crystal; space group; functional; DOS within ~0.2 eV of EF [states/eV per atom]; G_Hill [GPa]; aggregate Young's modulus Y (VRH) [GPa]; C11 [GPa]; C12 [GPa]; C44 [GPa]
Zr₄C; #221; GGA-PBEsol; 1.154; 60.44; 157.7; 216.1; 94.07; 60.06